Relaxed structures from a DFT study of Cl on C's site next to a vacancy of Si in SiC (P63mc)

They can include metastable forms and reference structures, such as a clean host or a free molecule. Learned potentials proposed many of the starting structures, and made any amorphous part.

A periodic cell (C199ClSi199, charge -1), relaxed in HSE06:
399
Lattice="15.3638 0 0 -7.6819 13.3055 0 0 0 20.1123" pbc="T T T"
Si 6.147 0.001 -0.002
Si 4.61 2.662 -0.002
Si 3.074 5.323 -0.001
Si 6.146 5.323 -0.001
Si 9.217 5.322 -0.001
Si 1.538 7.984 -0.002
Si 4.61 7.984 -0.001
Si 7.681 7.983 -0.001
Si 10.752 7.983 -0.002
Si -3.073 10.644 -0.002
Si 0.001 10.645 -0.002
Si 6.145 10.643 -0.001
Si 9.217 10.643 -0.002
C 3.073 -0.001 1.882
C 6.145 0 1.885
C 9.216 -0.001 1.88
C 1.536 2.66 1.881
C 4.609 2.661 1.886
C 7.679 2.662 1.883
C 10.75 2.661 1.877
C 13.824 2.659 1.876
C -0.001 5.323 1.881
C 3.073 5.322 1.886
C 6.144 5.322 1.887
C 9.216 5.322 1.885
C 12.288 5.323 1.879
C -1.537 7.984 1.882
C 1.536 7.983 1.886
C 4.608 7.983 1.887
C 7.681 7.983 1.886
C 10.752 7.984 1.883
C -3.074 10.644 1.884
C 0 10.644 1.885
C 3.072 10.642 1.883
C 6.144 10.642 1.885
C 9.217 10.642 1.883
C 4.607 13.302 1.877
C 7.681 13.302 1.879
Si -0.004 1.77 2.502
Si 3.073 1.772 2.507
Si 6.146 1.774 2.514
Si 9.216 1.773 2.511
Si 12.284 1.77 2.501
Si -1.542 4.434 2.502
Si 1.536 4.435 2.505
Si 4.609 4.435 2.514
Si 7.682 4.435 2.516
Si 10.752 4.434 2.512
Si -3.075 7.097 2.509
Si -0.002 7.098 2.507
Si 3.072 7.097 2.514
Si 6.145 7.096 2.516
Si 9.217 7.095 2.516
Si -4.611 9.757 2.514
Si -1.537 9.758 2.513
Si 1.536 9.758 2.514
Si 4.608 9.758 2.516
Si 7.68 9.757 2.516
Si -6.146 12.416 2.509
Si -3.073 12.418 2.513
Si 0 12.419 2.513
Si 3.07 12.417 2.511
Si 6.143 12.417 2.512
C -0.005 1.771 4.389
C 3.074 1.77 4.402
C 6.143 1.774 4.406
C 9.211 1.771 4.397
C 12.277 1.766 4.384
C -1.542 4.433 4.389
C 1.534 4.434 4.401
C 4.607 4.434 4.408
C 7.681 4.435 4.407
C 10.753 4.434 4.4
C -3.075 7.1 4.396
C -0.003 7.1 4.402
C 3.071 7.095 4.408
C 6.144 7.095 4.408
C 9.217 7.095 4.407
C -4.61 9.757 4.404
C -1.537 9.758 4.404
C 1.534 9.755 4.406
C 4.608 9.757 4.407
C 7.68 9.757 4.407
C -6.143 12.415 4.396
C -3.072 12.418 4.404
C -0.002 12.417 4.404
C 3.067 12.414 4.397
C 6.144 12.417 4.4
Si 6.146 -0.001 5.028
Si 9.218 0 5.029
Si 13.804 2.647 4.997
Si 1.535 2.65 4.993
Si 4.61 2.659 5.027
Si 7.683 2.66 5.031
Si 10.748 2.657 5.026
Si -3.077 5.327 5.022
Si -0.01 5.327 4.993
Si 3.072 5.322 5.025
Si 6.147 5.322 5.03
Si 9.221 5.32 5.034
Si -1.544 7.986 5.024
Si 1.535 7.985 5.027
Si 4.61 7.985 5.03
Si 7.682 7.984 5.032
Si 10.753 7.983 5.03
Si -3.075 10.643 5.026
Si -0.001 10.645 5.028
Si 3.072 10.646 5.031
Si 6.145 10.648 5.034
Si 9.217 10.643 5.03
Si -7.68 13.3 5.022
Si -4.611 13.298 5.024
Si 4.602 13.302 5.026
C 6.145 0 6.913
C 13.795 2.642 6.871
C 1.533 2.654 6.907
C 4.602 2.659 6.915
C 7.679 2.661 6.913
C 10.747 2.652 6.889
C -3.07 5.335 6.89
C -0.008 5.323 6.907
C 3.068 5.319 6.92
C 6.143 5.321 6.916
C 9.22 5.319 6.917
C -1.537 7.986 6.911
C 1.531 7.978 6.915
C 4.606 7.982 6.916
C 7.68 7.982 6.916
C 10.753 7.983 6.913
C -3.072 10.645 6.911
C -0.001 10.644 6.913
C 3.071 10.642 6.913
C 6.144 10.648 6.917
C 9.217 10.643 6.913
C -7.67 13.302 6.89
C -4.607 13.304 6.911
C 1.534 13.304 6.911
C 4.597 13.303 6.889
Si -0.043 3.524 7.273
Si 1.528 0.865 7.533
Si 4.611 0.881 7.542
Si 7.686 0.887 7.545
Si 10.763 0.892 7.543
Si 3.07 3.546 7.535
Si 6.147 3.546 7.543
Si -1.559 6.213 7.533
Si 1.534 6.208 7.535
Si 4.612 6.211 7.545
Si 7.686 6.207 7.547
Si -3.08 8.871 7.541
Si -0.004 8.875 7.542
Si 3.071 8.873 7.543
Si 6.146 8.876 7.547
Si 9.218 8.87 7.546
Si -4.612 11.525 7.541
Si -1.536 11.532 7.543
Si 1.539 11.535 7.545
Si 13.823 0.851 7.58
Si 9.229 3.541 7.558
Si 12.258 3.562 7.58
Si 10.759 6.205 7.557
Si 4.608 11.544 7.557
Si 7.68 11.538 7.557
C 13.847 0.712 9.349
C 12.149 3.653 9.349
C 1.548 0.859 9.43
C 4.612 0.881 9.436
C 7.682 0.885 9.435
C 10.76 0.89 9.426
C 3.06 3.545 9.435
C 6.132 3.548 9.434
C 9.191 3.539 9.442
C -1.555 6.234 9.43
C 1.527 6.199 9.435
C 4.599 6.204 9.437
C 7.677 6.208 9.436
C 10.743 6.248 9.443
C -3.08 8.88 9.434
C -0.004 8.876 9.436
C 3.066 8.859 9.434
C 6.142 8.867 9.436
C 9.216 8.869 9.436
C -4.605 11.52 9.434
C -1.536 11.532 9.435
C 1.535 11.533 9.435
C 4.587 11.513 9.442
C 7.71 11.502 9.443
Cl -0.268 3.393 9.542
Si 12.338 0.033 10.032
Si 10.807 2.686 10.032
Si 12.257 5.28 10.045
Si 7.628 13.297 10.045
Si 6.157 -0.001 10.058
Si 9.24 0.013 10.051
Si 4.629 2.65 10.064
Si 7.683 2.661 10.057
Si 3.074 5.323 10.073
Si 6.147 5.322 10.058
Si 9.225 5.314 10.051
Si -1.553 8.012 10.062
Si 1.536 8.007 10.064
Si 4.609 7.985 10.058
Si 7.681 7.983 10.055
Si 10.743 7.99 10.061
Si -3.07 10.646 10.059
Si 3.073 10.646 10.057
Si 9.218 10.631 10.061
Si 0.005 10.655 10.058
Si 6.142 10.655 10.051
Si -4.593 13.276 10.062
Si 1.72 2.518 10.155
Si -0.033 5.553 10.155
C 6.149 0 11.944
C 9.224 0.003 11.939
C 12.299 0.006 11.935
C 4.613 2.659 11.947
C 7.683 2.661 11.944
C 10.764 2.665 11.935
C -3.073 5.329 11.943
C 3.074 5.323 11.948
C 6.146 5.322 11.943
C 9.22 5.324 11.942
C -4.608 7.99 11.948
C -1.537 7.99 11.947
C 1.536 7.988 11.947
C 4.609 7.984 11.943
C 7.683 7.984 11.943
C -6.139 10.642 11.948
C -3.071 10.646 11.945
C 0.002 10.648 11.944
C 3.073 10.646 11.944
C 6.148 10.646 11.942
C -7.676 13.302 11.943
C -4.604 13.302 11.947
C 1.547 2.655 11.967
C 0 5.335 11.967
C -1.514 2.674 12.105
Si 12.34 1.802 12.54
Si -0.049 1.778 12.577
Si 3.091 1.761 12.598
Si 6.158 1.773 12.574
Si 9.242 1.783 12.559
Si -1.558 4.391 12.577
Si 1.541 4.438 12.582
Si 4.616 4.435 12.576
Si 7.691 4.435 12.568
Si 10.766 4.428 12.563
Si -3.078 7.087 12.57
Si -0.003 7.119 12.598
Si 3.076 7.103 12.576
Si 6.149 7.098 12.57
Si 9.221 7.094 12.568
Si -4.609 9.758 12.576
Si -1.535 9.764 12.575
Si 1.542 9.769 12.574
Si 4.613 9.765 12.568
Si 7.681 9.761 12.568
Si -6.156 12.419 12.57
Si -3.067 12.417 12.575
Si 0.012 12.425 12.569
Si 3.092 12.434 12.559
Si 6.144 12.432 12.563
C 0.03 1.758 14.486
C 3.082 1.772 14.476
C 6.148 1.775 14.466
C 9.218 1.776 14.459
C 12.274 1.764 14.47
C 1.534 4.434 14.467
C 4.61 4.435 14.465
C 7.683 4.437 14.462
C 10.758 4.437 14.465
C -1.536 4.469 14.486
C -3.073 7.104 14.466
C 0.003 7.105 14.476
C 3.073 7.097 14.465
C 6.146 7.097 14.463
C 9.219 7.098 14.463
C -4.606 9.759 14.468
C -1.534 9.761 14.466
C 1.538 9.759 14.466
C 4.611 9.758 14.462
C 7.683 9.758 14.463
C -6.139 12.414 14.466
C -3.069 12.419 14.466
C 0.003 12.42 14.463
C 3.074 12.418 14.459
C 6.149 12.421 14.465
Si -1.536 2.662 15.037
Si 0.006 0 15.088
Si 6.15 0 15.084
Si 9.225 0.004 15.077
Si 12.29 0.009 15.079
Si 1.535 2.652 15.093
Si 4.616 2.661 15.089
Si 7.689 2.661 15.08
Si 10.762 2.656 15.079
Si -3.07 5.328 15.088
Si -0.009 5.326 15.093
Si 3.071 5.322 15.086
Si 6.15 5.323 15.083
Si 9.225 5.321 15.08
Si -4.608 7.985 15.083
Si -1.541 7.987 15.088
Si 1.54 7.989 15.089
Si 4.612 7.987 15.083
Si 7.685 7.985 15.081
Si -6.144 10.645 15.083
Si -3.072 10.645 15.086
Si 0.003 10.648 15.084
Si 3.076 10.651 15.08
Si 6.148 10.651 15.08
Si -4.609 13.3 15.088
C 3.074 0 16.974
C 6.147 0.001 16.971
C 9.22 0.001 16.968
C -1.535 2.662 16.956
C 1.542 2.664 16.979
C 4.612 2.663 16.974
C 7.683 2.662 16.969
C 10.752 2.664 16.972
C -3.077 5.326 16.977
C 0.006 5.326 16.979
C 3.075 5.323 16.972
C 6.146 5.323 16.97
C 9.217 5.324 16.97
C -4.61 7.984 16.972
C -1.536 7.985 16.974
C 1.539 7.985 16.974
C 4.61 7.984 16.97
C 7.682 7.983 16.97
C -6.145 10.644 16.972
C -3.072 10.645 16.973
C 0.001 10.646 16.971
C 3.074 10.645 16.969
C 6.146 10.643 16.97
C -7.68 13.3 16.977
C 4.61 13.302 16.972
Si 1.535 0.887 17.598
Si 4.611 0.887 17.598
Si 7.685 0.889 17.595
Si 10.758 0.889 17.593
Si 13.827 0.891 17.589
Si -0.004 3.546 17.592
Si 3.074 3.549 17.601
Si 6.149 3.549 17.598
Si 9.221 3.549 17.596
Si 12.295 3.546 17.589
Si -1.538 6.208 17.598
Si 1.538 6.21 17.601
Si 4.611 6.21 17.598
Si 7.683 6.21 17.597
Si 10.753 6.209 17.599
Si -3.074 8.87 17.599
Si 0.001 8.872 17.598
Si 3.075 8.873 17.598
Si 6.147 8.872 17.597
Si 9.218 8.87 17.597
Si -4.61 11.531 17.599
Si -1.535 11.532 17.598
Si 1.539 11.534 17.596
Si 4.611 11.533 17.596
Si 7.681 11.531 17.599
C 1.537 0.887 19.491
C 4.61 0.888 19.491
C 7.682 0.888 19.489
C 10.754 0.887 19.487
C 13.827 0.887 19.485
C 0 3.548 19.488
C 3.075 3.55 19.493
C 6.146 3.549 19.491
C 9.216 3.55 19.489
C 12.291 3.548 19.485
C -1.537 6.21 19.491
C 1.539 6.21 19.493
C 4.61 6.21 19.491
C 7.681 6.21 19.49
C 10.752 6.21 19.491
C -3.074 8.871 19.491
C 0.001 8.871 19.491
C 3.074 8.87 19.491
C 6.145 8.869 19.491
C 9.217 8.87 19.49
C -4.61 11.531 19.491
C -1.536 11.532 19.491
C 1.537 11.531 19.489
C 4.609 11.529 19.489
C 7.681 11.528 19.491
Si 3.073 0 20.109
Si 9.219 0.001 20.108
Si 12.291 -0.001 20.105
Si 15.362 -0.001 20.106
Si 1.536 2.661 20.106
Si 7.682 2.662 20.11
Si 10.754 2.662 20.105
Si 13.825 2.66 20.103
Si 0 5.322 20.106
Si 12.289 5.321 20.106
Si -1.537 7.984 20.109
Si 3.074 10.644 20.11

A periodic cell (C199ClSi199, charge +1, net moment 2 μB), relaxed in DD-r2SCAN (15.1% exact exchange):
399
Lattice="15.3472 0 0 -7.6736 13.291 0 0 0 20.0951" pbc="T T T"
Si 6.141 -0.001 0.003
Si 4.609 2.657 0.002
Si 7.674 2.658 0.001
Si 10.743 2.658 0.001
Si 6.142 5.315 0
Si 9.209 5.316 0.001
Si -4.603 7.974 0.003
Si -1.537 7.978 0.001
Si 1.532 7.976 0
Si 7.677 7.971 0.002
Si -3.069 10.633 0.004
Si -0.004 10.633 0.001
C 3.224 0.097 1.823
C 9.202 10.452 1.823
C 6.153 -0.001 1.885
C 9.209 0.003 1.882
C 12.278 0.001 1.881
C -1.536 2.658 1.881
C 1.545 2.68 1.879
C 4.61 2.674 1.886
C 7.676 2.659 1.884
C 10.75 2.654 1.887
C 0 5.322 1.885
C 3.077 5.324 1.882
C 6.141 5.315 1.884
C 9.209 5.314 1.884
C 12.276 5.314 1.882
C -4.596 7.963 1.885
C -1.536 7.976 1.885
C 1.534 7.975 1.884
C 4.602 7.964 1.882
C 7.663 7.962 1.886
C -3.071 10.634 1.884
C -0.002 10.633 1.885
C 3.065 10.63 1.885
C 6.125 10.613 1.879
Cl -7.484 13.182 1.905
Si 3.083 1.777 2.537
Si 6.14 1.77 2.516
Si 9.205 1.774 2.517
Si 12.27 1.777 2.535
Si 4.612 4.435 2.519
Si 7.675 4.43 2.515
Si 10.74 4.432 2.517
Si -1.544 4.463 2.522
Si 1.55 4.469 2.52
Si -3.069 7.091 2.517
Si -0.003 7.099 2.517
Si 3.066 7.09 2.517
Si 6.138 7.079 2.519
Si 9.211 7.089 2.515
Si -1.54 9.75 2.516
Si 1.524 9.744 2.517
Si 4.578 9.714 2.52
Si 7.677 9.733 2.537
Si -4.601 9.752 2.526
Si -3.072 12.399 2.526
Si -0.002 12.404 2.517
Si 3.036 12.397 2.522
Si 0.015 2.035 2.617
Si 5.918 12.261 2.617
C -0.004 1.789 4.421
C 3.07 1.779 4.412
C 6.138 1.773 4.405
C 9.207 1.773 4.405
C 12.276 1.773 4.414
C -1.538 4.434 4.407
C 1.536 4.435 4.406
C 4.604 4.433 4.406
C 7.673 4.431 4.404
C 10.742 4.431 4.405
C -3.071 7.089 4.405
C -0.002 7.091 4.404
C 3.067 7.09 4.404
C 6.137 7.087 4.406
C 9.207 7.089 4.405
C -4.604 9.745 4.406
C -1.537 9.748 4.404
C 1.532 9.747 4.404
C 4.6 9.744 4.406
C 7.669 9.743 4.412
C -3.068 12.406 4.406
C -0.001 12.406 4.405
C 3.065 12.406 4.407
C 6.122 12.4 4.421
C -6.138 12.405 4.504
Si 6.132 0 5.027
Si 9.198 0.002 5.031
Si 1.558 2.668 5.048
Si 4.606 2.659 5.031
Si 7.669 2.66 5.028
Si 10.733 2.664 5.033
Si 0 5.324 5.032
Si 3.075 5.32 5.031
Si 6.139 5.316 5.029
Si 9.205 5.319 5.028
Si 12.271 5.324 5.031
Si -4.607 7.981 5.027
Si -1.538 7.979 5.028
Si 1.533 7.976 5.029
Si 4.603 7.968 5.031
Si 7.674 7.973 5.031
Si -3.076 10.636 5.026
Si -0.005 10.634 5.028
Si 3.063 10.629 5.032
Si 6.142 10.608 5.048
Si -6.135 10.663 5.006
Si -7.638 13.271 5.024
Si -4.628 13.273 5.006
Si 12.259 0.008 5.052
Si 13.796 2.671 5.052
C 3.078 0.007 6.914
C 6.139 0.002 6.91
C 9.206 0.001 6.911
C 12.272 0.002 6.92
C 15.332 0.009 6.913
C 1.534 2.661 6.917
C 4.605 2.661 6.912
C 7.673 2.659 6.91
C 10.741 2.66 6.912
C 13.808 2.662 6.92
C -3.071 5.318 6.911
C -0.002 5.318 6.911
C 3.069 5.318 6.911
C 6.139 5.317 6.911
C 9.207 5.317 6.91
C -1.536 7.976 6.91
C 1.533 7.976 6.91
C 4.603 7.975 6.911
C 7.672 7.972 6.912
C 10.742 7.974 6.91
C -3.071 10.634 6.909
C -0.002 10.634 6.91
C 3.067 10.633 6.911
C 6.136 10.632 6.917
C 9.206 10.622 6.914
Si 1.538 0.88 7.536
Si 4.603 0.886 7.541
Si 7.67 0.887 7.54
Si 10.736 0.889 7.545
Si 13.809 0.888 7.548
Si 0 3.548 7.545
Si 3.073 3.545 7.543
Si 6.138 3.545 7.54
Si 9.204 3.547 7.54
Si 12.272 3.549 7.545
Si -1.537 6.206 7.54
Si 1.534 6.204 7.54
Si 4.605 6.202 7.541
Si 7.673 6.203 7.54
Si 10.74 6.206 7.539
Si -3.073 8.864 7.537
Si -0.003 8.862 7.539
Si 3.068 8.86 7.54
Si 6.14 8.857 7.543
Si 9.208 8.862 7.541
Si -4.61 11.522 7.532
Si -1.539 11.521 7.537
Si 1.53 11.519 7.54
Si 4.601 11.517 7.545
Si 7.681 11.519 7.536
C 1.533 0.887 9.427
C 4.606 0.889 9.431
C 7.673 0.887 9.428
C 10.741 0.887 9.431
C 13.808 0.889 9.434
C -0.002 3.546 9.43
C 3.069 3.545 9.43
C 6.139 3.545 9.429
C 9.207 3.545 9.429
C 12.275 3.546 9.431
C -1.536 6.203 9.428
C 1.534 6.203 9.428
C 4.604 6.203 9.428
C 7.673 6.202 9.429
C 10.742 6.202 9.428
C -3.071 8.861 9.427
C -0.001 8.861 9.427
C 3.068 8.861 9.428
C 6.138 8.861 9.43
C 9.207 8.858 9.431
C -4.605 11.519 9.426
C -1.536 11.52 9.427
C 1.533 11.52 9.428
C 4.602 11.52 9.43
C 7.672 11.52 9.427
Si -0.001 0.001 10.046
Si 3.07 0 10.044
Si 6.138 0.001 10.048
Si 9.205 0.001 10.049
Si 1.534 2.658 10.047
Si 4.605 2.658 10.049
Si 7.673 2.659 10.049
Si -3.071 5.319 10.049
Si -0.001 5.319 10.048
Si 3.069 5.317 10.048
Si 6.139 5.316 10.049
Si 9.207 5.317 10.049
Si -4.605 7.975 10.048
Si -1.537 7.976 10.047
Si 1.533 7.976 10.048
Si 4.603 7.975 10.048
Si 7.674 7.974 10.049
Si -6.138 10.633 10.044
Si -3.071 10.634 10.045
Si -0.003 10.634 10.047
Si 3.067 10.633 10.048
Si 6.139 10.634 10.047
Si 12.275 0.001 10.051
Si -1.537 2.66 10.051
Si 10.74 2.66 10.05
C -0.001 0.001 11.931
C 3.069 0.001 11.93
C 6.139 0 11.932
C 9.207 0 11.933
C 12.276 0 11.934
C -1.536 2.66 11.934
C 1.534 2.659 11.932
C 4.604 2.66 11.933
C 7.673 2.659 11.933
C 10.742 2.659 11.933
C -3.07 5.317 11.933
C -0.001 5.318 11.932
C 3.069 5.318 11.932
C 6.138 5.317 11.932
C 9.208 5.316 11.933
C -4.604 7.974 11.932
C -1.535 7.975 11.932
C 1.534 7.975 11.932
C 4.603 7.974 11.932
C 7.672 7.974 11.933
C -6.139 10.633 11.93
C -3.069 10.633 11.93
C -0.001 10.633 11.932
C 3.068 10.633 11.932
C 6.138 10.633 11.932
Si 0 1.773 12.555
Si 3.07 1.773 12.555
Si 6.139 1.772 12.559
Si 9.207 1.772 12.56
Si 12.276 1.773 12.557
Si -1.535 4.433 12.557
Si 1.534 4.433 12.556
Si 4.604 4.431 12.558
Si 7.673 4.431 12.559
Si 10.742 4.431 12.56
Si -3.069 7.089 12.559
Si -0.001 7.09 12.558
Si 3.068 7.089 12.558
Si 6.138 7.088 12.558
Si 9.208 7.089 12.559
Si -4.603 9.746 12.555
Si -1.535 9.747 12.558
Si 1.533 9.747 12.558
Si 4.602 9.746 12.556
Si 7.674 9.746 12.555
Si -6.139 12.405 12.554
Si -3.069 12.404 12.555
Si -0.001 12.405 12.559
Si 3.067 12.404 12.557
Si 6.138 12.405 12.555
C 0 1.773 14.449
C 3.07 1.773 14.446
C 6.139 1.772 14.45
C 12.277 1.773 14.449
C -1.535 4.433 14.448
C 1.535 4.434 14.447
C 4.604 4.432 14.449
C -3.068 7.088 14.449
C 0 7.09 14.45
C 3.068 7.089 14.45
C 6.138 7.088 14.449
C 9.208 7.088 14.449
C -4.602 9.745 14.446
C -1.534 9.747 14.449
C 1.533 9.746 14.45
C 4.601 9.745 14.447
C 7.673 9.745 14.446
C -6.138 12.405 14.448
C -3.067 12.404 14.446
C 0.001 12.404 14.449
C 3.067 12.404 14.448
C 6.138 12.405 14.449
C 9.208 1.772 14.451
C 7.674 4.43 14.45
C 10.743 4.431 14.451
Si 0.001 0 15.056
Si 3.075 -0.001 15.056
Si 6.141 0 15.066
Si 9.207 0 15.068
Si 12.273 -0.001 15.058
Si -1.536 2.663 15.058
Si 1.537 2.664 15.056
Si 4.606 2.66 15.065
Si 7.673 2.659 15.069
Si 10.741 2.659 15.068
Si -3.07 5.318 15.068
Si 0 5.319 15.066
Si 3.07 5.318 15.067
Si 6.139 5.316 15.069
Si 9.208 5.316 15.069
Si -4.603 7.973 15.066
Si -1.535 7.975 15.069
Si 1.534 7.975 15.069
Si 4.603 7.973 15.067
Si 7.673 7.972 15.065
Si -6.136 10.628 15.056
Si -3.068 10.632 15.066
Si -0.001 10.633 15.069
Si 3.067 10.631 15.066
Si 6.136 10.628 15.056
C 3.078 -0.001 16.942
C -1.535 2.665 16.947
C 1.537 2.667 16.944
C -6.133 10.626 16.942
C 6.132 10.626 16.944
C 4.598 13.288 16.947
C 0.001 -0.001 16.961
C 6.142 -0.001 16.95
C 9.208 -0.001 16.955
C 4.606 2.661 16.95
C 7.675 2.658 16.955
C 10.743 2.658 16.956
C -3.069 5.317 16.955
C 0 5.319 16.953
C 3.07 5.318 16.954
C 6.139 5.316 16.954
C 9.209 5.316 16.955
C -4.601 7.972 16.95
C -1.535 7.975 16.955
C 1.534 7.975 16.955
C 4.603 7.974 16.954
C 7.672 7.972 16.95
C -3.068 10.632 16.951
C 0 10.633 16.955
C 3.068 10.632 16.953
Si 1.561 0.901 17.536
Si 13.791 0.898 17.538
Si 7.674 11.488 17.536
Si 4.614 0.889 17.573
Si 7.673 0.887 17.582
Si 10.737 0.887 17.579
Si 3.076 3.549 17.577
Si 6.141 3.545 17.582
Si 9.207 3.545 17.583
Si 12.274 3.549 17.579
Si 0.002 3.551 17.571
Si -1.535 6.205 17.581
Si 1.536 6.205 17.581
Si 4.606 6.201 17.58
Si 7.674 6.2 17.582
Si 10.743 6.203 17.582
Si -3.07 8.861 17.582
Si -0.001 8.861 17.583
Si 3.068 8.859 17.581
Si 6.138 8.853 17.577
Si 9.211 8.85 17.573
Si -4.6 11.516 17.574
Si -1.535 11.519 17.582
Si 1.532 11.518 17.581
Si 4.599 11.514 17.571
C 1.552 0.9 19.443
C 7.67 11.497 19.443
C 4.612 0.891 19.458
C 7.675 0.886 19.472
C 10.747 0.884 19.475
C 13.798 0.894 19.455
C 0.001 3.548 19.469
C 3.071 3.544 19.473
C 6.14 3.544 19.473
C 9.211 3.543 19.475
C 12.281 3.542 19.475
C -1.535 6.204 19.474
C 1.536 6.203 19.474
C 4.606 6.201 19.472
C 7.674 6.201 19.473
C 10.744 6.201 19.472
C -3.071 8.862 19.473
C -0.001 8.861 19.474
C 3.069 8.859 19.474
C 6.139 8.86 19.473
C 9.208 8.852 19.458
C -4.605 11.519 19.464
C -1.536 11.52 19.473
C 1.533 11.519 19.474
C 4.601 11.516 19.469
Si -7.668 13.288 19.741
Si 9.204 -0.001 20.092
Si -1.529 2.675 20.081
Si 1.536 2.676 20.081
Si -3.07 5.321 20.092
Si 0 5.327 20.092
Si 3.072 5.32 20.092
Si 4.602 7.97 20.092
Si -6.122 10.624 20.088
Si 3.06 10.628 20.092
Si 6.124 10.623 20.081
Si -4.589 13.281 20.088
Si 4.593 13.278 20.081
